crystal	space group	case	functional	remark	result
reaction 13/6 NbSi2(s) + Nb(CH3O)5(g) → 5/2 SiO2(s) + 19/6 NbC(s) + 11/6 SiC(s) + 15/2 H2(g)	-	-	optB88-vdW//rev-vdW-DF2	this method missed its lab check, putting depositions too far uphill	reaction energy without zero-point or thermal corrections -9.57 eV; reaction free energy at 200 °C with each gas at 1 bar -13.88 eV; reaction free energy at 300 °C with each gas at 1 bar -14.44 eV; reaction free energy at 400 °C with each gas at 1 bar -15.02 eV
P(SH)2⁺ + SH + 2e⁻ channel in electron ionization of gas-phase P(SH)3	-	-	CCSD(T)//ωB97X-D3(BJ)	not checked against measurements	E_th (thermochemical, 0 K) 9.94 eV
amorphous In-Ga-Zn-O (In:Ga:Zn = 5:1:3)	-	In atom (neighbours O at 2.03, 2.12, 2.25, 2.26 and 2.59 Å; H at 1.96 Å; nearest metal Ga at 2.95 Å; 1.96 Å from the defect) at an O vacancy holding two H (charge +2; as one H on metal and a hydroxyl; the missing O was bonded to 2 In and 1 Zn; nearest metals In at 2.0 Å, In at 2.1 Å, Zn at 2.3 Å, In at 3.2 Å and Zn at 3.3 Å)	HSE06 ΔSCF on r²SCAN geometries	not checked against measurements; a learned potential made the glass; without the cell's charged background, about 0.2 eV higher per unit of positive charge	In 3d core-level binding energy shift relative to the In average in the defect-free film 0.77 eV
clean Rh(111) surface	-	Si atom (bonded to 4 C) of intact adsorbed SiMe4, coverage 1.01 per nm²	r²SCAN on r²SCAN+rVV10 geometries	the hole is probably overscreened in this small cell	q_Bader(Si) with the core hole (hole charge included) 1.83 e; ΔN_Bader of the adsorbate (core-hole state minus ground state, overestimates charge transfer) 0.31
cuprite Cu2O	-	Cl–vacancy defect pair (Cl_O–V_O), charge -1, atom: Cu with 1 Cl at 2.15 Å and 5 Cu at 2.34 to 2.65 Å, part of the defect	DFT-r2SCAN	-	ground-state q_Bader(Cu) 0.18 e; change in Cu Bader charge relative to the perfect crystal -0.37 e
alpha-GeTe	R3m, #160	Te-site Si, in the growth that favours it most, with chemical potentials relative to the elements of -0.11 eV for Si and -0.08 eV for Te	r²SCAN+rVV10 with HSE06 band edges	not checked against measurements	E_f(q = -2, E_F = E_VBM) 1.81 eV; defect formation enthalpy with the Fermi energy at midgap 1.09 eV
gas-phase reaction Hf(CH3O)3Cp + cyclo[OSiH2OSiH2] → Hf(OSiH2OSiH2OCH3)(CH3O)2Cp	-	second reactant: a molecular model of a siloxane ring of two Si; surface modeled: silica	PBE0-D3(BJ)//ωB97X-D3(BJ)	not checked against measurements	ΔH_TS (298 K, singlet, step 2 of 2, vs. separated reactants) -106.1 kJ mol⁻¹
Ru(0001) clean surface	-	reaction H2O → OH* + H* (dissociative adsorption), 1.01 nm² cell	r²SCAN+rVV10	-	net charge of the reacting O atom from Bader analysis of the transition state -1.04 e; net charge of the reacting H atom from Bader analysis of the transition state 0.09 e
thermal ALD of TiSi films on a (210)-oriented, Si-terminated TiSi substrate (b < c < a) by successive exposures to TiCl4 and SiH3N(CH3)2	-	doses: 10 Pa for 2 s then 100 Pa for 10 s, with 5 s purges	a mean-field microkinetic model on RPBE//rev-vdW-DF2 (worse than guessing on published processes)	this model missed its lab check; saturation is unsure, as dense layers rebuild the surface; no growth of TiSi; that may be false, as this functional puts deposition too far uphill	net growth per cycle (GPC) of Si at 100 °C 0.00 atoms/nm²; net growth per cycle (GPC) of Ti at 100 °C 0.00 atoms/nm²; net growth per cycle (GPC) of Si at 200 °C 0.00 atoms/nm²; net growth per cycle (GPC) of Ti at 200 °C 0.00 atoms/nm²; net growth per cycle (GPC) of Si at 300 °C 0.00 atoms/nm²; net growth per cycle (GPC) of Ti at 300 °C 0.00 atoms/nm²
hydroxylated m-HfO2(-111) with terminal and bridging OH coverages of 2.3 and 2.3 nm⁻²	-	surface Hf atom (bonded to 6 O, and to N of the adsorbate; 1.8 Å below the adsorbate-free surface's top heavy atom; one of 2 alike) beside the adsorbed product of the step O-Hf(NMe2)3* + O3 → O-Hf(NMe2)2(NMeCH2-OOOH)* (earlier: Hf(NMe2)4 binds at O-H and loses NMe2 as HNMe2), coverage 0.76 per nm²	HSE06 ΔSCF on r²SCAN+rVV10 geometries	its lab check passed, but had no case like this; its calibration, in a metal, may not carry over; the product may have lower forms; less sure for a transition metal in a compound	binding energy E_b of the hafnium 4f7/2 level with respect to the vacuum level of the surface without adsorbates (calibrated to one measured line) 21.37 eV
lanthanum-doped wurtzite Al0.75Sc0.25N (16.7% of cation sites)	-	stress-free, one quasi-random Al28Sc12La8N48 cell	DFT-r2SCAN	the same calculation in r2SCAN+rVV10 missed its lab check	ε_∞ perpendicular to c 5.65; electronic dielectric constant along [0001] 5.76
Si-H bond cleavage in Si(GeH3)2F-H (SiGe cluster model) by aqueous OH⁻	-	3 further explicit waters, etchant at 1 mol/L, associative path	LC-ωPBE-D3(BJ)/SMD//B3LYP-D4	this method missed its lab check	Gibbs free energy barrier at 25 °C (largest rise from the reactants or any preceding minimum) 56.5 kJ mol⁻¹; log10 of the Eyring rate constant per bond (s⁻¹) at 25 °C and 1 M etchant 2.9
CH3CH2CH3(ads) on TiSi2(021) (C49 structure, Si termination, a < c < b)	-	-	RPBE//rev-vdW-DF2	the same calculation in rev-vdW-DF2 missed its lab check	E_ad (negative = bound) 0.14 eV; ΔE_form (ref. CH4(g) and H2(g)) 1.74 eV
TiN(111) capped by 1 ML O in the next-layer N positions, with one in three O bearing H	-	reaction O-H* + HfCp(OMe)3 → O-Hf(C5H5)(OMe)2* + MeOH (with further changes of bonds; HfCp(OMe)3 = (cyclopentadienyl)trimethoxohafnium), 0.93 nm² cell	optB88-vdW//r²SCAN+rVV10	not checked against measurements	reaction energy from the separated reactants to the adsorbed products -1.69 eV
amorphous In-Ga-Zn-O (In:Ga:Zn = 4:1:1)	-	O atom (bonded to 3 In and 1 Zn; 2.89 Å from the defect) at an O vacancy (charge 0; the missing O was bonded to 4 In; nearest metals In at 1.6 Å, In at 2.0 Å, In at 2.2 Å, In at 2.6 Å and Ga at 3.7 Å)	HSE06 on r²SCAN geometries	such values missed their lab check; a learned potential made the glass; it may ionize in a larger cell	NQCC C_Q for ¹⁷O 1.55 MHz
initially clean Cu(111) with 1.5 F atoms added per nm²	-	recoil ejection of Cu from the surface, kick along the outward normal to the Cu atom, which has 9 Cu-Cu and 1 Cu-F bonds to the surface and lies 1.40 Å below the highest atom, 0.66 nm² cell at 0 K	r²SCAN molecular dynamics	not checked against measurements; may be off, as the trajectory didn't conserve energy well	estimated outward kinetic energy E_k retained by the copper atom after ejection by a recoil of 5.706 eV 0.02 eV